Calculated properties

Task: estimate the r2SCAN result for MgSc2Pb2 (P4/mbm).
Answer: formation energy -0.39 eV per atom

Task: estimate the r2SCAN result for Hg3 Se5 Zn2 (#8).
Answer: formation energy -0.47 eV per atom

Q: What does SevenNet-0 (machine-learned potential) give for SrB2PtO6 (R-3)?
A: The formation energy is -2.06 eV per atom.

Task: estimate the rVV10 result for Ge8 H24 N6 Ni1 O4 (#2).
Answer: formation energy -0.05 eV per atom

Task: estimate the PET-OMat-S (machine-learned potential) result for Ag3 In2 (#70).
Answer: formation energy 0.01 eV per atom

Q: What does HSE06 give for Cu2 In3 Sn2 (#12)?
A: The formation energy is 0.06 eV per atom.

Q: What does TM give for In2 Sn1 Zr5 (#139) (remark: doubtful: it includes the strain energy of another functional's geometry)?
A: The formation energy is -0.46 eV per atom.

Q: What does LDA give for PbSi5C3Ge3 (P3m1) (remark: doubtful: it includes the strain energy of another functional's geometry)?
A: The formation energy is 0.25 eV per atom.

Q: What does HSE06 give for O1 Pb1 Te1 Zn1 (#186) (remark: doubtful: it includes the strain energy of another functional's geometry)?
A: The formation energy is -0.80 eV per atom.

Task: estimate the PBEsol result for In3 Tm1 (#221).
Answer: formation energy -0.43 eV per atom

Q: What does SCAN+rVV10 give for Ag1 Al1 Se4 Sn1 (#82) (remark: doubtful: it includes the strain energy of another functional's geometry)?
A: The formation energy is -0.53 eV per atom.

Q: What does SOGGA11 give for Au2 Mg3 (#166) (remark: doubtful: it includes the strain energy of another functional's geometry)?
A: The formation energy is -0.28 eV per atom.

Q: What does HSE06 give for CdC2N2S2 (C2/c)?
A: The formation energy is 0.11 eV per atom.
Measurements on CdC2N2S2 (phase not stated) find a formation enthalpy of 12.43 kcal/mol, or 0.077 eV/atom (298 K).

Q: What does PBEsol give for F6 Li1 Pt1 Rb1 (#149)?
A: The formation energy is -2.15 eV per atom.

Q: What does MACE-MPA-0 (machine-learned potential) give for Mo3 Ta2 (#12)?
A: The formation energy is -0.11 eV per atom.

Task: estimate the r2SCAN+rVV10 result for NiPd8In5 (Amm2) (remark: doubtful: it includes the strain energy of another functional's geometry).
Answer: formation energy -0.46 eV per atom